Calculated properties

Q: What does r²SCAN give for Cr₂V₃N₃ [I4/mmm, No. 139] (spin polarisation off)?
A: The ρ is 6.61 g/cm^3, the cohesive energy of the solid is 5.27 eV/atom and the density of states at the Fermi energy is 0.71 per eV per atom.

Q: What does r²SCAN give for Mg₂InC [P4/mmm, No. 123]?
A: The enthalpy of formation is 0.20 eV/atom.

Task: estimate the PBEsol result for FePd2Ge3 [Pnma].
Answer: enthalpy of formation -0.39 eV/atom

Task: estimate the r²SCAN result for Ga₂RuO₆ [Pna2₁, No. 33].
Answer: largest site-resolved magnetic moment 0.84 μ_B, μ0M 0.00 T and energy advantage of parallel spin alignment over the best alternative arrangement -7 meV per magnetic atom

Q: What does HSE06 give for La₄CuTi₂O₁₁ [Amm2, No. 38]?
A: The theoretical minimum direct band gap is 2.82 eV, the ρ is 5.58 g/cm^3 and the ΔE vs. competing phases is 150 meV atom⁻¹.

Q: What does r2SCAN+rVV10 give for Ni₅As₄ [Pmn2₁, No. 31]?
A: The V/N is 13.6 Å^3/atom.

Task: estimate the r2SCANh result for Ag₂PbBi₂Te₂ [R3̄m, No. 166].
Answer: ρ 7.74 g/cm^3 and ΔE vs. competing phases 70 meV atom⁻¹

Task: estimate the r²SCAN result for Cr2Mn3H5 [P-3m1].
Answer: bulk elastic modulus 80 GPa